First-principles data

hydroxylated α-cristobalite SiO₂(101) (single silanols, 4.9 OH/nm²), band of the bend of OH bonded to Si (mixed with the Si-O stretch of OH bonded to Si; the higher in wavenumber of 2 such; one mode per cell) at the reacting site before the step O-HfCl3* + tBuOH → O-HfCl2(OtBu)* + HCl (earlier: HfCl4 binds at O-H and loses Cl as HCl), cell area 1.6 nm² by rev-vdW-DF2 (remark: not checked against measurements) => IR intensity per cell with the field normal to the surface 63 km/mol